Simulation summary

When the AuCuSc2(111) surface (space group Fm-3m) (terminated by a half-occupied layer of Cu, with Sc beneath) is calculated with DFT-r2SCAN, the surface energy is 1.4 J/m2.

We ran DFT-r2SCAN on the alpha-CuI2O6(001) surface (I-terminated, with O and O beneath) and found that its surface energy is 0.6 J/m2.

When the VUCsO6(001) surface (space group P21/c) (O-terminated, with V beneath) is calculated with DFT-r2SCAN, the surface energy is 0.5 J/m2.

We ran DFT-r2SCAN on the (0001) facet of tistarite (Ti2O3) (Ti-terminated, with 3 O beneath) and found that its surface energy is 1.8 J/m2.

When the PtMg2Si(0001) surface (space group P63/mmc) (Mg-terminated, with PtSi beneath) is calculated with DFT-r2SCAN, the surface energy is 0.9 J/m2.

We ran DFT-r2SCAN on the YSbF8(001) surface (space group P21/m) (terminated by a half-occupied layer of F, with a half-occupied layer of F and Sb beneath) and found that its surface energy is 0.2 J/m2.

We ran r2SCAN+rVV10 on the (100) surface of La2Se2S (space group Cmc21) (ending in La2Se2S over La2Se2S) and found that its surface energy is 0.9 J/m2.

We ran DFT-r2SCAN on the InZn4Sr2Ge3(112) surface (space group P-4m2) (Ge-terminated, with Zn beneath) and found that its surface energy is 0.7 J/m2.

When the Sn2Sc(101) surface (space group I41/amd) (Sc-terminated, with Sn, Sn, Sc and Sn beneath) is calculated with DFT-r2SCAN, the surface energy is 0.9 J/m2.

When the (100) surface of pre-perovskite PbTiO3 (space group I4/m) (ending in Pb (out of PbO) over O, O, O (out of PbO) and PbTi) is calculated with DFT-r2SCAN, the surface energy is 0.5 J/m2.

When the (110) surface of Tb4Fe3B6 (space group C2/m) (ending in half a plane of B over Tb, Tb, 2 B and Fe) is calculated with DFT-r2SCAN, the surface energy is 1.9 J/m2.

When the PtLaO3(110) surface (space group Pbcm) (terminated by 2 O, with La beneath) is calculated with DFT-r2SCAN, the surface energy is 0.9 J/m2.